Simulation summary

Within r²SCAN, MnNi₁₄Cu in P4/mmm, No. 123 is found to have a Mn 3d partial density of states at the Fermi level per eV per Mn atom of 0.27, a Ni 3d partial density of states at the Fermi level per eV per Ni atom of 1.01 and a Cu 3d partial density of states at the Fermi level per eV per Cu atom of 0.20.